r²SCAN+rVV10 run on O/2H-WSe2 (adatom on a free-standing monolayer, ε_xx = ε_yy = +4%) (remark: depends on the cell's size; the same atoms are lower as another defect; such values missed their lab check) finished: transition level above valence band (0/-1) = 1.36 eV, transition level below conduction band (0/-1) = -0.24 eV, transition level relative to the vacuum level (0/-1) = -4.05 eV
r2SCAN run on Ge-I, Ge interstitial (Ge_i), net spin 0 μB at charge +2 and 1 μB at charge +1 (remark: one charge is never the lowest (negative U); one charge would lose its carrier to a band; this method missed its lab check) finished: transition level above valence band (+2/+1) = 0.51 eV, transition level below conduction band (+2/+1) = -0.07 eV
HSE06 run on vacancy of S in free-standing monolayer MoS2 (2H) under 2% biaxial compression (remark: such values missed their lab check) finished: transition level above valence band (+1/0) = -0.29 eV, transition level below conduction band (+1/0) = 2.79 eV, transition level relative to the vacuum level (+1/0) = -6.57 eV, transition level above valence band (0/-1) = 1.85 eV, transition level below conduction band (0/-1) = 0.65 eV, transition level relative to the vacuum level (0/-1) = -4.44 eV
G₀W₀@r²SCAN + r²SCAN relaxation energies run on diamond cubic Si (space group Fd-3m), S on Si's site (remark: not converged with the cell's size; not checked against measurements) finished: transition level above valence band (+2/+1) = 0.52 eV, transition level above valence band (+1/0) = 0.98 eV; vs expt.: Si (Fd-3m): defect level below the conduction band 0.3 eV (for S, double donor, first donor level, substitutional site), defect level below the conduction band 0.37 eV (single crystal, for S, donor, singly ionized S center, infrared absorption)
HISS run on beta-Ga2O3, As at the O position (AsO), on the O site with 3 Ga neighbours at a mean 1.91 Å, net spin 1 μB at charge 0 and 0 μB at charge -1 (remark: one charge is never the lowest (negative U); this method missed its lab check) finished: transition level above valence band (0/-1) = 3.61 eV, transition level below conduction band (0/-1) = 1.78 eV
DD-RSH-CAM run on zinc-blende SiC, Gd at the Si position (GdSi) (remark: this method missed its lab check; 4f levels left out) finished: transition level above valence band (+1/0) = 0.55 eV, transition level below conduction band (+1/0) = 1.90 eV, transition level above valence band (0/-1) = 1.19 eV, transition level below conduction band (0/-1) = 1.25 eV
HISS run on beta-Si3N4 (space group P6_3/m), interstitial Ir (Ir_i), net spin 1 μB at charge -2 and 0 μB at charge -3, in a metastable form at charge -3 (remark: one charge is never the lowest (negative U); this method missed its lab check) finished: transition level above valence band (-2/-3) = 5.13 eV, transition level below conduction band (-2/-3) = 1.49 eV
DD-RSH-CAM run on tetragonal HfO2, Nb at the Hf position (NbHf) (remark: less sure for a partly filled d or f shell; this method missed its lab check) finished: transition level above valence band (+1/0) = 4.60 eV, transition level below conduction band (+1/0) = 2.72 eV, transition level above valence band (0/-1) = 5.06 eV, transition level below conduction band (0/-1) = 2.25 eV
G₀W₀@r²SCAN + r²SCAN relaxation energies run on tetragonal ZrO2, Pb at the Zr position (PbZr) (remark: spin-orbit coupling matters here, and is left out; the host's gap may be too narrow; the carriers probably lie mostly on the host's atoms; not converged with the cell's size; not checked against measurements) finished: transition level above valence band (0/-2) = 2.99 eV
rev-vdW-DF2 run on W/2H-WS2 (adatom on a free-standing monolayer, ε_xx = ε_yy = +2%) (remark: the same atoms are lower as another defect; such values missed their lab check) finished: transition level above valence band (+1/0) = 0.17 eV, transition level below conduction band (+1/0) = 1.28 eV, transition level relative to the vacuum level (+1/0) = -5.70 eV, transition level above valence band (0/-1) = 1.55 eV, transition level below conduction band (0/-1) = -0.10 eV, transition level relative to the vacuum level (0/-1) = -4.32 eV
HSE06 run on rutile SnO2 (space group P4_2/mnm), Al at the Sn position (AlSn), in its lowest form at each charge (remark: not checked against measurements) finished: transition level above valence band (+1/0) = 0.28 eV, pressure coefficient of the transition level's height above the valence band (+1/0) = -10 meV/GPa, pressure coefficient of the transition level's depth below the conduction band (+1/0) = 65 meV/GPa
DD-RSH-CAM run on YAl3N4 (space group Cm), Ru at the Y position (RuY), an ordered alloy (remark: less sure for a partly filled d or f shell; a charge may not be stable) finished: transition level above valence band (-1/-2) = 4.19 eV, transition level below conduction band (-1/-2) = 0.08 eV
DD-RSH-CAM run on sinoite (Si2ON2), S at the O position (SO) (remark: the host's gap may be too wide) finished: transition level above valence band (+1/0) = 1.17 eV, transition level below conduction band (+1/0) = 6.93 eV, transition level above valence band (0/-2) = 7.18 eV, transition level below conduction band (0/-2) = 0.93 eV
G₀W₀@r²SCAN + r²SCAN+rVV10 relaxation energies run on rhombohedral InSe, H at the Se position (HSe), on the 3a site with 3 In neighbours at a mean 2.65 Å (remark: not converged with the cell's size; not checked against measurements) finished: transition level above valence band (+1/-1) = 0.85 eV
HSE06 run on chlorine atom replacing sulfur in a free-standing 1T-PtS2 monolayer (remark: such values missed their lab check) finished: transition level above valence band (+1/0) = 1.33 eV, transition level below conduction band (+1/0) = 1.36 eV, transition level relative to the vacuum level (+1/0) = -5.68 eV, transition level above valence band (0/-1) = 2.39 eV, transition level below conduction band (0/-1) = 0.29 eV, transition level relative to the vacuum level (0/-1) = -4.62 eV
HSE06 run on θ-Al2O3, oxygen divacancy (VO–VO), in its lowest form at each charge (remark: its two charges lie on unlike sites or axes; not checked against measurements) finished: transition level above valence band (0/-1) = 6.38 eV, pressure coefficient of the transition level's height above the valence band (0/-1) = 16 meV/GPa, pressure coefficient of the transition level's depth below the conduction band (0/-1) = 29 meV/GPa
r²SCAN with HSE06 band edges run on YAG (Y3Al5O12) (space group Ia-3d), Ru at the Y position (RuY) (remark: less sure for a partly filled d or f shell; a charge may not be stable; an unsure finite-size correction; the carriers may be the host's own; the host's gap may be too narrow) finished: transition level above valence band (-2/-3) = 6.03 eV, transition level below conduction band (-2/-3) = 0.23 eV
DD-RSH-CAM run on bixbyite In2O3 (space group Ia-3), As on O's site (remark: the host's gap may be too wide; this method missed its lab check) finished: transition level above valence band (+3/+1) = 2.82 eV, transition level below conduction band (+3/+1) = 0.86 eV
HSE06 run on GeSi3 (space group P-4m2), K at the Ge position (KGe), an ordered alloy (remark: a charge may not be stable; this method missed its lab check) finished: transition level above valence band (+1/0) = 0.39 eV, transition level below conduction band (+1/0) = 0.53 eV, transition level above valence band (0/-1) = 0.57 eV, transition level below conduction band (0/-1) = 0.35 eV
r²SCAN+rVV10 with HSE06 band edges run on cubic ZnTe, interstitial Cr (Cr_i) (remark: a lower state may be missing; the guest may have taken a host atom's site; spin-orbit coupling matters here, and is left out; less sure for a partly filled d or f shell) finished: transition level above valence band (+1/0) = 1.68 eV, transition level below conduction band (+1/0) = 0.64 eV
r²SCAN with HSE06 band edges run on ferroelectric LiNbO3 (space group R3c), Ge at the Nb position (GeNb) (remark: the host's gap is unsure; the carriers probably lie mostly on the host's atoms; this method missed its lab check) finished: transition level above valence band (+3/-1) = 1.28 eV, transition level below conduction band (+3/-1) = 3.75 eV
rev-vdW-DF2 run on ruthenium atom replacing hafnium in a free-standing 1T-HfS2 monolayer (remark: such values missed their lab check) finished: transition level above valence band (+1/0) = -0.13 eV, transition level below conduction band (+1/0) = 1.35 eV, transition level relative to the vacuum level (+1/0) = -6.64 eV, transition level above valence band (0/-1) = 0.46 eV, transition level below conduction band (0/-1) = 0.76 eV, transition level relative to the vacuum level (0/-1) = -6.06 eV
HSE06 + a hydrogenic model with r²SCAN's band mass run on romarchite (SnO), Gd at the Sn position (GdSn) (remark: an unsure finite-size correction; this method missed its lab check; 4f levels left out) finished: transition level above valence band (+1/0) = 0.33 eV, transition level below conduction band (+1/0) = 0.01 eV
r²SCAN+rVV10 run on C_Cl in free-standing monolayer β-ZrNCl (remark: such values missed their lab check) finished: transition level above valence band (+2/+1) = 0.19 eV, transition level below conduction band (+2/+1) = 2.00 eV, transition level relative to the vacuum level (+2/+1) = -6.75 eV, transition level above valence band (+1/0) = 1.48 eV, transition level below conduction band (+1/0) = 0.71 eV, transition level relative to the vacuum level (+1/0) = -5.46 eV